{"formula": "a-InGaZnO₄", "case": "O atom (bonded to 1 In, 1 Ga and 1 Zn; 2.49 Å from the defect) at interstitial H (charge -1; as H on metal; nearest metals In at 1.7 Å, Ga at 2.4 Å, In at 2.6 Å, In at 3.1 Å and In at 3.2 Å)", "xc": "HSE06 on r²SCAN geometries", "remark": "such values missed their lab check; a learned potential made the glass; usually not the lowest form at this charge", "electric quadrupole coupling constant C_Q of the O-17 nucleus [MHz]": 4.82}